Calculated properties

Formula & Space group & Method & Remark & Structural energy difference relative to the Pnma form [meV/atom] \\
\hline
Al2SiO5 & C2/c & DFT-PBEsol & - & 33.72 \\
PtSi & #194 & SCAN & doubtful: it includes the strain energy of another functional's geometry & 73.01 \\
SnSe & #216 & MACE-MPA-0 (machine-learned potential) & doubtful: it includes the strain energy of another functional's geometry & 233.8 \\
tetragonal ZrSrO$_{3}$ & - & DFT-r2SCAN & - & 9.39 \\
SnS & #194 & PET-MAD-S 1.6 (machine-learned potential) & doubtful: it includes the strain energy of another functional's geometry & 157.4 \\
GeS & P63mc & DFT (LDA) & doubtful: it includes the strain energy of another functional's geometry & 205.8 \\
PbCsBr$_{3}$ & #140 & PBE+D3 & doubtful: it includes the strain energy of another functional's geometry & 5.85 \\
zinc blende HgO & - & DFT (LDA) & doubtful: it includes the strain energy of another functional's geometry & 136.4 \\